DFT results

4H-SiC, C self-interstitial, 4H polytype, charge -1, spin 1/2, about Cs symmetry, nucleus: Si with 4 C at 1.78 to 1.90 Å, 2.53 Å from the atom with the most spin, mean of 2 alike by PBEsol on HSE06 geometries (remark: the isotropic part lacks core polarization) → Si-29 contact hyperfine constant -106 MHz, ²⁹Si anisotropic hyperfine parameter b (with A∥ = a + 2b) -7.26 MHz
amorphous Si3N4, surface groups: 4.3 NH2/nm² + 4.3 NH/nm², inhibitor layer of butanoic acid (bound by nPrCOOH + NH2* → C4H7O2* + NH3), 1.16 nm² cell by ωB97M-V//r2SCAN+rVV10 (remark: r2SCAN+rVV10 missed its lab check on layers' densities and losses; one patch of a glass that a learned potential made; the slab has a lower form) → saturation density of molecules, until sites are exhausted or further molecules bind over 0.6 eV more weakly than the first 4.3 molecules per nm²
organosilicate glass (SiCOH) with CH3/Si = 1/3 (Si30C10O55H30 model), one HCl molecule by r2SCAN on r2SCAN+rVV10 geometries (remark: not checked against measurements; the glass is a bond-switching model; in some cells one of the path's saddles is unconfirmed, so the barrier may be too low, or the top is approximate, as no saddle converged, or what the saddle joins is unconfirmed, or a lower path may be missing) → median permeation activation energy EP (5 cells, maximum along the most favorable pathway through the glass, measured from the free gas) 0.64 eV, diffusion energy barrier ΔE_diff (top of the easiest pathway through the glass, with the lowest-energy site as zero), median value for 5 cells 0.86 eV
hexagonal SiC (4H, P6₃mc) with 3.0×10²¹ Ga atoms/cm³ occupying 6.25% of the C positions, periodic array of neutral dopants, site beside 4 Si (hexagonal), at the undoped r2SCAN lattice, site symmetry 3m, no spin-orbit coupling by r2SCAN (remark: not checked against measurements; another form is close in energy, and other methods may prefer it; the conduction band edge is ill-defined) → energy shift of the lowest minority-spin split CBM level relative to the undoped host -0.383 eV, spectral weight of the lowest minority-spin CBM-derived level 14 %, shift of the second-lowest minority-spin CBM-derived level upon doping -0.079 eV, spectral weight of the second-lowest CBM-derived level (minority spin) 12 %, shift on doping of the third-lowest level into which the conduction band edge splits (minority spin) 0.020 eV, spectral weight of the third-lowest level into which the conduction band edge splits (minority spin) 11 %
substitutional Sb at a top-layer Si site of the Si-terminated CoSi2(111) surface by RPBE on rescaled rev-vdW-DF2 geometries (remark: the same calculation in rev-vdW-DF2 missed its lab check on pure metals; the thin clean slab is slightly more stable with its upper planes slid) → energy change on replacing one silicon atom with antimony drawn from gaseous SbH3 less 3/2 H2, the removed atom going to solid silicon -1.48 eV, ΔE_seg (this site minus the equivalent site at 6.1 Å depth) -2.20 eV
bare W(110), full inhibitor layer of 1-hexene (bound by BuCHCH2 → C6H11* + ½ H2), 1.48 nm² cell, 3.4 molecules per nm² by RPBE//r2SCAN+rVV10 (remark: r2SCAN+rVV10 missed its lab check on layers' densities and losses) → mean reaction energy, ΔE_rxn, per molecule 0.09 eV, re-adsorption reaction energy of the least strongly bound molecule 0.90 eV
wurtzite AlN(0001) film sandwiched between two Ir(001) electrodes under short-circuit boundary conditions, 8 cation planes thick, fcc Ir strained to fit the film, abrupt single-domain model, planes counted from the interface that the polarization points away from by r2SCAN+rVV10 (remark: not checked against measurements) → electronic density of states D(EF) in cation layer 1 0.013 per eV per cation, electronic density of states D(EF) in cation layer 2 0.00098 per eV per cation, electronic density of states D(EF) in cation layer 3 0.00010 per eV per cation, electronic density of states D(EF) in cation layer 4 2.8e-05 per eV per cation, electronic density of states D(EF) in cation layer 5 0.00010 per eV per cation, electronic density of states D(EF) in cation layer 6 0.00057 per eV per cation
amorphous 3:2:1 indium-gallium-zinc oxide, In atom (bonded to 6 O; 3.59 Å from the defect) at an O vacancy holding one H (charge +1; as H on metal; the missing O was bonded to 2 In and 2 Ga; nearest metals In at 2.0 Å, Ga at 2.3 Å, In at 2.3 Å, Ga at 2.4 Å and In at 2.9 Å) by r2SCAN (remark: such values missed their lab check, which had only other elements; a learned potential made the glass) → ¹¹⁵In NQCC (C_Q) 251 MHz, asymmetry ηQ of the quadrupole coupling tensor 0.53
Mg_Hf in the TiN(001)–m-HfO2(010)–TiN(001) capacitor stack, 3.2 Å from the electrode's outer plane at interface 1, in the monoclinic HfO2, at a site bonded to 7 O, 9.4×10¹³ per cm² by PBEsol (remark: one site in one model; only its sign was checked against measurements) → shift in electron barrier height (positive if the EWF increases) 0.34 eV
SiO2 in the amorphous state, one H2 molecule, at one cell's lowest site, centred 3.03 Å from the nearest atom of the undisturbed glass, closest contact H to O 2.74 Å by PBE0-D3(BJ) on r2SCAN+rVV10 geometries (remark: not checked against measurements; a learned potential made the glass) → solution energy (relative to the free gas, negative if bound) -0.15 eV
gas-phase ion-pair dissociation e⁻ + FeBr2(CO) → FeBr(CO)⁺ + Br⁻ + e⁻ by B2GP-PLYP-D3(BJ)//ωB97X-D3(BJ) (remark: not checked against measurements) → thermochemical reaction threshold ΔE(0 K) 7.81 eV
the gas-phase reaction Cu(nacnac)(NMe3) → Cu(nacnac) + NMe3, nacnac: N,N'-dimethyl-2,4-pentanediiminato by a collision-limit estimate on r2SCAN-D4//PBE0-D3(BJ) (remark: not checked against measurements) → upper limit of log10 k∞ (k∞ in s⁻¹) at 200 °C 9.3, upper limit of log10 k∞ (k∞ in s⁻¹) at 300 °C 10.9, upper limit of log10 k∞ (k∞ in s⁻¹) at 400 °C 12.0